## Rb2U2ZrSe6 (C2/m)
hybrid DFT (HSE06) results
calculated energy band gap: 0.36 eV

## Ca2Mn2O2SeS (Cm)
hybrid DFT (HSE06) results
calculated energy band gap: 3.37 eV